We ran HSE06 hybrid DFT on wz-GaN:Be,Zr with 16.7% Be and 16.7% Zr as percentages of all cation sites (zero external stress, random alloy modelled by one Ga₃₂Be₈Zr₈N₄₈ SQS, no domain walls) (remark: the same calculation in r2SCAN+rVV10 missed its lab check) and found that its piezoelectric tensor component d33 is 10.3 pm/V, its piezoelectric tensor component d31 is -3.9 pm/V, its piezoelectric tensor component d15 is -1.7 pm/V and its d33,f of a substrate-clamped film along the c axis is 7.04 pm/V.
We ran r²SCAN+rVV10 on polar orthorhombic (Pca21) Hf₀.₅Zr₀.₅O₂ with Er on 12.5% of the cation sites and compensating vacancies on 3.12% of the O sites (0 GPa, Hf₁₄Zr₁₄Er₄O₆₂ quasirandom supercell, single configuration, single domain, 1-axis on the long axis, 3-axis on the polarization vector as defined from cubic fluorite) (remark: not checked against measurements; functionals disagree widely) and found that its piezoelectric tensor component d33 is -1.3 pm/V and its d33,f of a substrate-clamped film along the c axis is -1.70 pm/V.
When wurtzite GaN with Sc on 12.5% of the cation sites (stress-free, one quasi-random Ga42Sc6N48 cell, single domain) is calculated with DFT (PBEsol) (remark: the same calculation in r2SCAN+rVV10 missed its lab check), the piezoelectric tensor component d33 is 4.8 pm/V, the piezoelectric tensor component d31 is -2.2 pm/V, the piezoelectric tensor component d15 is -3.5 pm/V and the d33,f of a substrate-clamped film along the c axis is 3.31 pm/V.
When polar Pca2₁ ZrO₂ with cation-site fractions of 6.25% Ba and 6.25% W (0 GPa, Zr₂₈Ba₂W₂O₆₄ quasirandom supercell, single configuration, single domain, 1-axis on the long axis, 3-axis on the polarization vector as defined from cubic fluorite) is calculated with DFT (PBEsol) (remark: not checked against measurements; uncertain, as one strain is very soft; functionals disagree widely), the piezoelectric tensor component d33 is -6.1 pm/V.
We ran HSE06 hybrid DFT on Gd,Si-codoped polar orthorhombic (Pca2_1) HfO₂ with Gd on 6.25% and Si on 3.12% of the cation sites and compensating vacancies on 1.56% of the O sites (0 GPa, Hf₂₉Gd₂SiO₆₃ quasirandom supercell, single configuration, single domain, 1-axis on the long axis, 3-axis on the polarization vector as defined from cubic fluorite) (remark: not checked against measurements) and found that its piezoelectric tensor component d33 is -1.0 pm/V, its piezoelectric tensor component d31 is -2.5 pm/V, its piezoelectric tensor component d32 is -1.4 pm/V, its piezoelectric tensor component d15 is -0.5 pm/V, its piezoelectric tensor component d24 is 7.9 pm/V and its d33,f of a substrate-clamped film along the c axis is -2.10 pm/V.
We ran DFT-LDA on wurtzite ZnO containing 25 at.% beryllium relative to total cations (zero external stress, random alloy modelled by one Zn₃₆Be₁₂O₄₈ SQS, no domain walls) (remark: the same calculation in r2SCAN+rVV10 missed its lab check; functionals disagree widely) and found that its piezoelectric tensor component d33 is 8.0 pm/V and its d33,f of a substrate-clamped film along the c axis is 4.31 pm/V.
We ran r²SCAN+rVV10 on tin-doped wurtzite Zn₀.₆₇Mg₀.₃₃O (2.08% of the cation sites) with 2.08% compensating cation vacancies (zero external stress, random alloy modelled by one Zn₃₀Mg₁₆SnO₄₈ SQS, no domain walls) (remark: this method missed its lab check; uncertain, as one strain is very soft; linear only in small strains; functionals disagree widely) and found that its piezoelectric tensor component d33 is 61.7 pm/V.
When wz-AlN:In,Gd with 4.17% In and 4.17% Gd as percentages of all cation sites (zero external stress, random alloy modelled by one Al₄₄In₂Gd₂N₄₈ SQS, no domain walls) is calculated with r2SCAN meta-GGA (remark: the same calculation in r2SCAN+rVV10 missed its lab check), the piezoelectric tensor component d33 is 5.6 pm/V, the piezoelectric tensor component d31 is -2.4 pm/V, the piezoelectric tensor component d15 is -3.0 pm/V and the d33,f of a substrate-clamped film along the c axis is 4.17 pm/V.
When polar orthorhombic (Pca21) ZrO₂ with Mn on 3.12% of the cation sites and compensating vacancies on 1.56% of the O sites (0 GPa, Zr₃₁MnO₆₃ quasirandom supercell, single configuration, single domain, 1-axis on the long axis, 3-axis on the polarization vector as defined from cubic fluorite) is calculated with DFT-LDA (remark: not checked against measurements), the piezoelectric tensor component d33 is -3.2 pm/V, the piezoelectric tensor component d31 is -0.4 pm/V, the piezoelectric tensor component d32 is -3.2 pm/V, the piezoelectric tensor component d15 is -1.9 pm/V, the piezoelectric tensor component d24 is 9.5 pm/V and the d33,f of a substrate-clamped film along the c axis is -4.46 pm/V.
When Pca2₁ ZrO₂ with 12.5% Al on cation sites and 6.25% F on anion sites (0 GPa, Zr₂₈Al₄O₆₀F₄ quasirandom supercell, single configuration, single domain, 1-axis on the long axis, 3-axis on the polarization vector as defined from cubic fluorite) is calculated with r2SCAN meta-GGA (remark: not checked against measurements; the polar phase is strongly distorted; a more distorted form of the stress-free polar phase is lower; uncertain, as one strain is very soft), the piezoelectric tensor component d33 is -5.0 pm/V, the piezoelectric tensor component d31 is -8.8 pm/V, the piezoelectric tensor component d32 is 1.1 pm/V, the piezoelectric tensor component d15 is -32.1 pm/V and the piezoelectric tensor component d24 is 12.2 pm/V.
When polar orthorhombic (Pca21) ZrO2 with S on 3.12% of the anion sites (zero external stress, Zr₃₂O₆₂S₂ periodic cell, one domain, index 1 for the long axis and 3 for the polar axis, pointing along P relative to fluorite) is calculated with r²SCAN+rVV10 (remark: not checked against measurements), the piezoelectric tensor component d33 is -3.4 pm/V, the piezoelectric tensor component d31 is -1.4 pm/V, the piezoelectric tensor component d32 is -3.8 pm/V, the piezoelectric tensor component d15 is -2.5 pm/V, the piezoelectric tensor component d24 is 9.6 pm/V and the d33,f of a substrate-clamped film along the c axis is -5.21 pm/V.
When wurtzite AlN with In on 4.17% of the cation sites and Lu on 4.17% of the cation sites (stress-free, one quasi-random Al44In2Lu2N48 cell, single domain) is calculated with DFT-LDA (remark: the same calculation in r2SCAN+rVV10 missed its lab check), the piezoelectric tensor component d33 is 7.0 pm/V, the piezoelectric tensor component d31 is -2.9 pm/V, the piezoelectric tensor component d15 is -3.4 pm/V and the d33,f of a substrate-clamped film along the c axis is 4.96 pm/V.
When wurtzite GaN containing 4.17 at.% lanthanum relative to total cations (zero external stress, random alloy modelled by one Ga₄₆La₂N₄₈ SQS, no domain walls) is calculated with DFT (PBEsol) (remark: the same calculation in r2SCAN+rVV10 missed its lab check), the piezoelectric tensor component d33 is 3.4 pm/V, the piezoelectric tensor component d31 is -1.8 pm/V, the piezoelectric tensor component d15 is -4.3 pm/V and the d33,f of a substrate-clamped film along the c axis is 2.39 pm/V.
When wz-AlN:In,Y with 8.33% In and 8.33% Y as percentages of all cation sites (zero external stress, random alloy modelled by one Al₄₀In₄Y₄N₄₈ SQS, no domain walls) is calculated with r2SCAN meta-GGA (remark: the same calculation in r2SCAN+rVV10 missed its lab check), the piezoelectric tensor component d33 is 6.5 pm/V, the piezoelectric tensor component d31 is -2.8 pm/V, the piezoelectric tensor component d15 is -3.6 pm/V and the d33,f of a substrate-clamped film along the c axis is 4.63 pm/V.
We ran HSE06 hybrid DFT on polar orthorhombic (Pca21) ZrO2 with La on 6.25% of the cation sites, Ti on 3.12% of the cation sites and compensating vacancies on 1.56% of the O sites (stress-free, one quasi-random Zr29La2TiO63 cell, single domain, axis 1 the long one and 3 along the polarization as counted from fluorite) (remark: not checked against measurements) and found that its piezoelectric tensor component d33 is -1.8 pm/V, its piezoelectric tensor component d31 is -6.7 pm/V, its piezoelectric tensor component d32 is -2.9 pm/V, its piezoelectric tensor component d15 is -7.0 pm/V, its piezoelectric tensor component d24 is 7.8 pm/V and its d33,f of a substrate-clamped film along the c axis is -4.20 pm/V.
When polar orthorhombic (Pca21) HfO₂ with La on 12.5% of the cation sites and compensating vacancies on 3.12% of the O sites (0 GPa, Hf₂₈La₄O₆₂ quasirandom supercell, single configuration, single domain, 1-axis on the long axis, 3-axis on the polarization vector as defined from cubic fluorite) is calculated with r²SCAN+rVV10 (remark: not checked against measurements), the piezoelectric tensor component d33 is 0.8 pm/V, the piezoelectric tensor component d31 is -2.1 pm/V, the piezoelectric tensor component d32 is -2.5 pm/V, the piezoelectric tensor component d15 is -0.5 pm/V, the piezoelectric tensor component d24 is 8.4 pm/V and the d33,f of a substrate-clamped film along the c axis is -0.82 pm/V.
When wz-GaN:Li,Si with 12.5% Li and 25% Si as percentages of all cation sites (zero external stress, random alloy modelled by one Ga₃₀Si₁₂Li₆N₄₈ SQS, no domain walls) is calculated with DFT-LDA (remark: the same calculation in r2SCAN+rVV10 missed its lab check), the piezoelectric tensor component d33 is 3.1 pm/V, the piezoelectric tensor component d31 is -1.5 pm/V, the piezoelectric tensor component d15 is -3.0 pm/V and the d33,f of a substrate-clamped film along the c axis is 2.30 pm/V.
We ran r2SCAN meta-GGA on polar Pca2₁ ZrO₂ with cation-site fractions of 3.12% Lu and 3.12% Nb (0 GPa, Zr₃₀LuNbO₆₄ quasirandom supercell, single configuration, single domain, 1-axis on the long axis, 3-axis on the polarization vector as defined from cubic fluorite) (remark: not checked against measurements) and found that its piezoelectric tensor component d33 is -1.8 pm/V, its piezoelectric tensor component d31 is -4.5 pm/V, its piezoelectric tensor component d32 is -2.9 pm/V, its piezoelectric tensor component d15 is -4.0 pm/V, its piezoelectric tensor component d24 is 8.9 pm/V and its d33,f of a substrate-clamped film along the c axis is -4.01 pm/V.
We ran r²SCAN+rVV10 on La,Sc-codoped polar orthorhombic (Pca2_1) HfO₂ with La on 3.12% and Sc on 3.12% of the cation sites and compensating vacancies on 1.56% of the O sites (0 GPa, Hf₃₀LaScO₆₃ quasirandom supercell, single configuration, single domain, 1-axis on the long axis, 3-axis on the polarization vector as defined from cubic fluorite) (remark: not checked against measurements) and found that its piezoelectric tensor component d33 is -2.3 pm/V, its piezoelectric tensor component d31 is -2.1 pm/V, its piezoelectric tensor component d32 is -2.6 pm/V, its piezoelectric tensor component d15 is -2.5 pm/V, its piezoelectric tensor component d24 is 5.9 pm/V and its d33,f of a substrate-clamped film along the c axis is -3.72 pm/V.
When La,Ce-codoped polar orthorhombic (Pca2_1) Hf₀.₅Zr₀.₅O₂ with La on 12.5% and Ce on 6.25% of the cation sites and compensating vacancies on 3.12% of the O sites (0 GPa, Hf₁₃Zr₁₃La₄Ce₂O₆₂ quasirandom supercell, single configuration, single domain, 1-axis on the long axis, 3-axis on the polarization vector as defined from cubic fluorite) is calculated with DFT-LDA (remark: not checked against measurements; the polar phase is strongly distorted), the piezoelectric tensor component d33 is -1.4 pm/V, the piezoelectric tensor component d31 is 0.4 pm/V, the piezoelectric tensor component d32 is -1.1 pm/V, the piezoelectric tensor component d15 is 2.8 pm/V, the piezoelectric tensor component d24 is 6.9 pm/V and the d33,f of a substrate-clamped film along the c axis is -1.73 pm/V.
We ran HSE06 hybrid DFT on wz-AlN:Mg,W with 37.5% Mg and 12.5% W as percentages of all cation sites (zero external stress, random alloy modelled by one Al₂₄Mg₁₈W₆N₄₈ SQS, no domain walls) (remark: the same calculation in r2SCAN+rVV10 missed its lab check) and found that its piezoelectric tensor component d33 is 23.6 pm/V, its piezoelectric tensor component d31 is -7.0 pm/V, its piezoelectric tensor component d15 is -2.8 pm/V and its d33,f of a substrate-clamped film along the c axis is 14.84 pm/V.
We ran DFT-LDA on polar orthorhombic (Pca21) ZrO₂ with Ga on 6.25% of the cation sites and compensating vacancies on 1.56% of the O sites (0 GPa, Zr₃₀Ga₂O₆₃ quasirandom supercell, single configuration, single domain, 1-axis on the long axis, 3-axis on the polarization vector as defined from cubic fluorite) (remark: not checked against measurements) and found that its piezoelectric tensor component d33 is -2.7 pm/V, its piezoelectric tensor component d31 is 1.3 pm/V, its piezoelectric tensor component d32 is -4.2 pm/V, its piezoelectric tensor component d15 is -1.3 pm/V, its piezoelectric tensor component d24 is 16.3 pm/V and its d33,f of a substrate-clamped film along the c axis is -3.79 pm/V.
When wurtzite Al₀.₆₇Sc₀.₃₃N containing 12.5 at.% indium relative to total cations (zero external stress, random alloy modelled by one Al₂₆Sc₁₆In₆N₄₈ SQS, no domain walls) is calculated with r²SCAN+rVV10 (remark: this method missed its lab check), the piezoelectric tensor component d33 is 21.0 pm/V, the piezoelectric tensor component d31 is -7.8 pm/V, the piezoelectric tensor component d15 is -2.9 pm/V and the d33,f of a substrate-clamped film along the c axis is 11.32 pm/V.
We ran DFT (PBEsol) on polar Pca2₁ ZrO₂ with cation-site fractions of 3.12% Sr and 3.12% Mo (0 GPa, Zr₃₀SrMoO₆₄ quasirandom supercell, single configuration, single domain, 1-axis on the long axis, 3-axis on the polarization vector as defined from cubic fluorite) (remark: not checked against measurements) and found that its piezoelectric tensor component d33 is -2.8 pm/V, its piezoelectric tensor component d31 is -5.5 pm/V, its piezoelectric tensor component d32 is -2.9 pm/V, its piezoelectric tensor component d15 is -4.1 pm/V, its piezoelectric tensor component d24 is 11.2 pm/V and its d33,f of a substrate-clamped film along the c axis is -5.36 pm/V.
When wurtzite ZnO with Na on 4.17% of the cation sites and In on 4.17% of the cation sites (stress-free, one quasi-random Zn44Na2In2O48 cell, single domain) is calculated with HSE06 hybrid DFT (remark: the same calculation in r2SCAN+rVV10 missed its lab check), the piezoelectric tensor component d33 is 11.8 pm/V, the piezoelectric tensor component d31 is -5.5 pm/V, the piezoelectric tensor component d15 is -10.5 pm/V and the d33,f of a substrate-clamped film along the c axis is 6.24 pm/V.
We ran HSE06 hybrid DFT on ZrO₂:Te (Pca2₁, Te on 12.5% of cation sites) (0 GPa, Zr₂₈Te₄O₆₄ quasirandom supercell, single configuration, single domain, 1-axis on the long axis, 3-axis on the polarization vector as defined from cubic fluorite) (remark: not checked against measurements) and found that its piezoelectric tensor component d33 is -0.1 pm/V, its piezoelectric tensor component d31 is -5.1 pm/V, its piezoelectric tensor component d32 is -1.5 pm/V, its piezoelectric tensor component d15 is -7.9 pm/V, its piezoelectric tensor component d24 is 8.0 pm/V and its d33,f of a substrate-clamped film along the c axis is -1.99 pm/V.
We ran DFT (PBEsol) on wurtzite AlN with Sb on 33.3% of the cation sites (stress-free, one quasi-random Al32Sb16N48 cell, single domain) (remark: the same calculation in r2SCAN+rVV10 missed its lab check; the gap is narrow, which makes responses unsure; functionals disagree widely) and found that its piezoelectric tensor component d33 is 5.0 pm/V and its d33,f of a substrate-clamped film along the c axis is 4.77 pm/V.
When wurtzite Al₀.₆₇Sc₀.₃₃N with oxygen substituted on 12.5% of anion sites and a compensating cation-vacancy concentration of 4.17% of cation sites (zero external stress, random alloy modelled by one Al₃₀Sc₁₆N₄₂O₆ SQS, no domain walls) is calculated with DFT (PBEsol) (remark: the same calculation in r2SCAN+rVV10 missed its lab check), the piezoelectric tensor component d33 is 29.4 pm/V, the piezoelectric tensor component d31 is -10.1 pm/V, the piezoelectric tensor component d15 is -2.4 pm/V and the d33,f of a substrate-clamped film along the c axis is 15.46 pm/V.
We ran r2SCAN meta-GGA on wurtzite ZnO containing 41.7 at.% magnesium relative to total cations (zero external stress, random alloy modelled by one Zn₂₈Mg₂₀O₄₈ SQS, no domain walls) (remark: the same calculation in r2SCAN+rVV10 missed its lab check) and found that its piezoelectric tensor component d33 is 14.9 pm/V, its piezoelectric tensor component d31 is -6.8 pm/V, its piezoelectric tensor component d15 is -10.0 pm/V and its d33,f of a substrate-clamped film along the c axis is 7.53 pm/V.
We ran r2SCAN meta-GGA on polar Pca2₁ ZrO₂ with cation-site fractions of 6.25% Al and 3.12% W (0 GPa, Zr₂₉Al₂WO₆₄ quasirandom supercell, single configuration, single domain, 1-axis on the long axis, 3-axis on the polarization vector as defined from cubic fluorite) (remark: not checked against measurements; uncertain, as one strain is very soft) and found that its piezoelectric tensor component d33 is -3.3 pm/V, its piezoelectric tensor component d31 is -8.3 pm/V, its piezoelectric tensor component d32 is -3.0 pm/V, its piezoelectric tensor component d15 is -10.6 pm/V and its piezoelectric tensor component d24 is 12.7 pm/V.
When wz-AlN:Ca,Ti with 16.7% Ca and 16.7% Ti as percentages of all cation sites (zero external stress, random alloy modelled by one Al₃₂Ca₈Ti₈N₄₈ SQS, no domain walls) is calculated with HSE06 hybrid DFT (remark: the same calculation in r2SCAN+rVV10 missed its lab check), the piezoelectric tensor component d33 is 9.0 pm/V, the piezoelectric tensor component d31 is -3.9 pm/V, the piezoelectric tensor component d15 is -3.1 pm/V and the d33,f of a substrate-clamped film along the c axis is 5.42 pm/V.
When polar orthorhombic ZrO₂ doped with 6.25% Al (cation-site basis) with both compensating (1.56%) and uncompensated (3.12%) vacancies on the O sites (0 GPa, Zr₃₀Al₂O₆₁ quasirandom supercell, single configuration, single domain, 1-axis on the long axis, 3-axis on the polarization vector as defined from cubic fluorite) is calculated with DFT-LDA (remark: not checked against measurements), the piezoelectric tensor component d33 is -3.3 pm/V, the piezoelectric tensor component d31 is 2.4 pm/V, the piezoelectric tensor component d32 is -3.0 pm/V, the piezoelectric tensor component d15 is 0.5 pm/V, the piezoelectric tensor component d24 is 15.1 pm/V and the d33,f of a substrate-clamped film along the c axis is -3.63 pm/V.